Simulation summary

Q: What does GGA-PBEsol give for PbSnSb₂O₄Cl₂ (space group No. 38) (remark: doubtful: the cell and its end members may not have kept one structure)?
A: The ΔE_mix vs. Cmcm PbSbO₂Cl and Cmcm SnSbO₂Cl is -0.459 meV atom⁻¹.